Computed values

[r²SCAN+rVV10] pristine W(110), reaction Ru(EtCp)2 → C14H17Ru* + H* (by C-H scission; Ru(EtCp)2 = bis(ethylcyclopentadienyl)ruthenium) at a full inhibitor layer of trimethoxy(propyl)silane (bound by Si(nPr)(OMe)3 → SiC5H13O2* + CH2O* + ½ H2; 2.0 per nm²), simulation cell cross-section 1.48 nm² (remark: not checked against measurements; the inhibitors move aside, over an unknown barrier): transition-state energy (relative to the separated reactants) = 0.38 eV, activation barrier (from the adsorbed state) = 1.41 eV, shift of the transition-state energy by the inhibitor (inhibited less uninhibited surface, each at its best site) = 4.40 eV, reaction energy (from the separated reactants to the adsorbed products) = -0.76 eV
[optB88-vdW//r²SCAN+rVV10] amorphous HfO2 surface bearing 6.7 OH groups per nm², reaction MoCl5 → MoCl4* + Cl* at a full inhibitor layer of acetic acid (bound by AcOH + OH* → C2H3O2* + H2O; 6.7 per nm²), less one molecule per cell,, simulation cell cross-section 1.19 nm² (remark: not checked against measurements; a higher saddle may lie on the way; an unconfirmed saddle; one patch of a glass that a learned potential made): transition-state energy (relative to the separated reactants) = 2.12 eV, activation barrier (from the adsorbed state) = 3.61 eV, shift of the transition-state energy by the inhibitor (inhibited less uninhibited surface, each at its best site) = 4.49 eV
[r²SCAN+rVV10] pristine Ru(0001), reaction Ru(PhEt)(Et-chd) → Ru(PhEt)* + Et-chd* (Ru(PhEt)(Et-chd) = (1-ethyl-1,4-cyclohexadiene)(ethylbenzene)ruthenium), simulation cell cross-section 1.01 nm² (remark: this method missed its lab check on barriers; a higher saddle may lie on the way): transition-state energy (relative to the separated reactants) = -2.11 eV
[optB88-vdW//r²SCAN+rVV10] amorphous Al2O3 with 7.2 OH per nm², reaction O-H* + Si2H6 → O-SiH2(SiH3)* + H2, 1.11 nm² cell (remark: r2SCAN+rVV10 missed its lab check on barriers; one patch of a glass that a learned potential made; the slab has a lower form): transition-state energy (relative to the separated reactants) = 0.33 eV
[optB88-vdW//r²SCAN+rVV10] bare TiN(100) surface, reaction Ru(chd)(CO)3 → C9H7O3Ru* + H* (by C-H scission, on the surface's metal atoms; Ru(chd)(CO)3 = tricarbonyl(1,3-cyclohexadiene)ruthenium) at a full inhibitor layer of butylphosphonic acid (bound by BuPO3H2 → PC4H10O3* + ½ H2; 5.6 per nm²), simulation cell cross-section 1.78 nm² (remark: not checked against measurements; a surface atom is drawn up, over an unknown barrier; from a constrained structure, not a true saddle; its electronic state is in doubt): transition-state energy (relative to the separated reactants) = 9.24 eV, activation barrier (from the adsorbed state) = 9.73 eV, shift of the transition-state energy by the inhibitor (inhibited less uninhibited surface, each at its best site) = 9.40 eV
[rev-vdW-DF2//r²SCAN+rVV10] pristine Cu(111), reaction Ru(EtCp)2 → C14H17Ru* + H* (by C-H scission; Ru(EtCp)2 = bis(ethylcyclopentadienyl)ruthenium) at a full inhibitor layer of butylamine (bound by BuNH2 → C4H10N* + ½ H2; 6.1 per nm²), simulation cell cross-section 1.48 nm² (remark: not checked against measurements; a surface atom is drawn up, over an unknown barrier; an inhibitor lifts off the surface, over an unknown barrier; from a constrained structure, not a true saddle; includes a rearrangement of the surface): transition-state energy (relative to the separated reactants) = 2.63 eV, activation barrier (from the adsorbed state) = 2.99 eV, shift of the transition-state energy by the inhibitor (inhibited less uninhibited surface, each at its best site) = 2.29 eV
[rev-vdW-DF2 on r²SCAN+rVV10 geometries] vitreous MgSiO3, reaction Si-O + H2O → Si-OH + H-O of one molecule with one Si-O bond, attack on Si with 4 O ligands, at one bond of length 1.6 Å selected for a low TS, leaving O attached to 1 Si and 3 Mg at 116°, 118° and 139° relative to the bond (remark: barely checked against measurements; a learned potential made the glass; other bonds change too; probably about 0.2 eV too low, to judge by coupled cluster on molecules; the search is unsure in glasses with a metal; the attacked bond doesn't fully break; counted from a lower form of the glass): transition-state energy (relative to the free gas and the empty glass) = 0.20 eV
[HSE06-D3(BJ)//r²SCAN+rVV10] amorphous Si3N4 with surface densities of 4.3 NH2 and 4.3 NH per nm², reaction Ru(tmm)(CO)3 → Ru(tmm)(CO)2* + CO (Ru(tmm)(CO)3 = tricarbonyl(trimethylenemethane)ruthenium) at a full inhibitor layer of HCOOH (bound by HCOOH + NH2* → CHO2* + NH3; 4.3 per nm²), simulation cell cross-section 1.16 nm² (remark: not checked against measurements; an unconfirmed saddle; its edge-sharing tetrahedra may be unusually reactive; one patch of a glass that a learned potential made; the slab has a lower form): transition-state energy (relative to the separated reactants) = 1.10 eV, activation barrier (from the adsorbed state) = 1.75 eV, shift of the transition-state energy by the inhibitor (inhibited less uninhibited surface, each at its best site) = 0.26 eV
[rev-vdW-DF2//r²SCAN+rVV10] amorphous SiO2 surface bearing 4.1 OH groups per nm², reaction O-[C5H15N2Si]* + MoCl5 → O-MoCl4* + [C5H15N2Si]Cl at a full inhibitor layer of tris(dimethylamino)(methyl)silane (bound by SiMe(NMe2)3 + H* → SiC5H15N2* + C2H7N; 1.4 per nm²), less one molecule per cell,, simulation cell cross-section 1.45 nm² (remark: not checked against measurements; one patch of a glass that a learned potential made; the slab has a lower form): transition-state energy (relative to the separated reactants) = 1.82 eV, activation barrier (from the adsorbed state) = 2.94 eV, reaction energy (from the separated reactants to the adsorbed products) = -0.13 eV, reaction energy (from the separated reactants to the separated products) = 0.44 eV
[rev-vdW-DF2//r²SCAN+rVV10] pristine Co(0001), reaction Ru(EtCp)2 → C14H17Ru* + H* (by C-H scission; Ru(EtCp)2 = bis(ethylcyclopentadienyl)ruthenium) at a full inhibitor layer of (dimethylamino)trimethylsilane (bound by SiMe3(NMe2) → SiC5H14N* + ½ H2; 2.0 per nm²), less one molecule per cell,, simulation cell cross-section 1.47 nm² (remark: not checked against measurements; the top may be a constrained point on the way into the layer): transition-state energy (relative to the separated reactants) = -0.12 eV, activation barrier (from the adsorbed state) = 1.01 eV, shift of the transition-state energy by the inhibitor (inhibited less uninhibited surface, each at its best site) = 0.26 eV
[r²SCAN+rVV10] pristine Mo(110), reaction Ru(EtCp)(NC4H4) → C11H12NRu* + H* (by C-H scission; Ru(EtCp)(NC4H4) = (ethylcyclopentadienyl)(pyrrolyl)ruthenium), simulation cell cross-section 1.12 nm² (remark: this method missed its lab check on barriers): transition-state energy (relative to the separated reactants) = -3.96 eV
[PBE0-D3(BJ) on r²SCAN+rVV10 geometries] BPSG (Si28B6P4O75 model, Si:B:P = 14:3:2), reaction P=O + H2O → P(OH)-OH of one molecule with one P=O bond, at one 1.46 Å double bond between the attacked P (bonded to 4 O) and O (bonded to 1 P), selected for its low transition state (remark: barely checked against measurements; the glass is a bond-switching model; other bonds change too; probably about 0.2 eV too low, to judge by coupled cluster on molecules; a higher saddle may lie on the way): transition-state energy (relative to the free gas and the empty glass) = 0.48 eV, activation barrier (from the molecule's lowest state beside the bond) = 0.55 eV
[rev-vdW-DF2 on r²SCAN+rVV10 geometries] fluorosilicate glass (SiOF) with 7% F (modelled as Si36F8O68), reaction Si-F + NH3 → Si-NH2 + HF of one molecule with one Si-F bond, at one 1.58 Å bond picked for a low product, with the attacked Si bonded to 1 F and 3 O, and the leaving F to 1 Si (remark: barely checked against measurements; the glass is a bond-switching model; probably about 0.2 eV too low, to judge by coupled cluster on molecules): transition-state energy (relative to the free gas and the empty glass) = 0.59 eV, activation barrier (from the molecule's lowest state beside the bond) = 0.91 eV
[PBE0-D3(BJ) on r²SCAN+rVV10 geometries] hydrogenated amorphous silicon carbonitride (SiCN:H) with 39% H (modelled as Si36N22C28H54), reaction Si-CH3 + HBr → Si-Br + CH4 of one molecule with one Si-CH3 bond, at one 1.86 Å bond picked as typical, with the attacked Si bonded to 2 N and 2 C, and the leaving C to 3 H and 1 Si at angles of 110°, 110° and 113° to the bond (remark: barely checked against measurements; the glass is a bond-switching model; probably about 0.2 eV too low, to judge by coupled cluster on molecules; the highest of 2 saddles): transition-state energy (relative to the free gas and the empty glass) = 0.99 eV, activation barrier (from the molecule's lowest state beside the bond) = 1.21 eV
[r²SCAN+rVV10] amorphous Ta2O5 surface bearing 4.7 OH groups per nm², reaction [C6H6N]* + MoO2Cl2 → Cl* + [C6H6N]MoO2Cl at a full inhibitor layer of aniline (bound by aniline + OH* → C6H6N* + H2O; 3.9 per nm²), less one molecule per cell,, simulation cell cross-section 1.27 nm² (remark: not checked against measurements; one patch of a glass that a learned potential made; the slab has a lower form): transition-state energy (relative to the separated reactants) = -0.08 eV, activation barrier (from the adsorbed state) = 0.58 eV, reaction energy (from the separated reactants to the separated products) = 0.29 eV